Calculated properties

With r²SCAN+rVV10 with HSE06 band edges, we obtain for Ru on Sb's site in BiSbTe3 (space group P2/m) (an ordered alloy) (remark: an unsure finite-size correction; this method missed its lab check on levels) a zero-phonon line (ZPL) for electron capture at q = 0 of 0.45 eV, a Franck-Condon shift dFC for capture of an electron by a center of charge 0 of 0.07 eV and an emission FWHM at 300 K for electron capture in charge state 0 of 0.14 eV.